Computed values

Task: estimate the DFT (r2SCAN) result for Ca3Pd5Ga6 [Pmmn].
Answer: DOS at the Fermi level 0.47 per eV per atom

Task: estimate the DFT (r2SCAN) result for Sc2Mo4Al3C3 [Cmcm].
Answer: Vzz at the Sc nucleus -1.41 ×10²¹ V/m², asymmetry parameter η of the Sc EFG tensor 0.98, Sc NQCC (absolute value) 7.49 MHz, Sc NQR frequency ν_NQR (highest line) 1.44 MHz, Vzz at the Mo nucleus 2.31 ×10²¹ V/m² and asymmetry parameter η of the Mo EFG tensor 0.87

Task: estimate the hybrid DFT (HSE06) result for AgBrF5 [P-1].
Answer: calculated bandgap energy 2.47 eV

Task: estimate the r2SCAN+rVV10 result for Rb3Pa2S5Cl2 [I4/mmm].
Answer: density of states at the Fermi level with spin-orbit coupling 0.90 per eV per atom